Simulation summary

Calculations on a gallium substitutional on antimony (Ga(Sb)) in ordered HfSb0.25As0.5P0.25 in #187 (1-in-4 replacement) with r2SCAN+D3(BJ)+SOC yield an average DOS within approximately ±0.4 eV of the Fermi level of 0.336 states/eV per atom.

With r²SCAN, we obtain for a neutral ruthenium monovacancy (V(Ru)) in Ru2Pt2NiAl5 in #123 (40-atom simulation cell, with respect to the elemental phases) a formation energy E_f of 1.77 eV.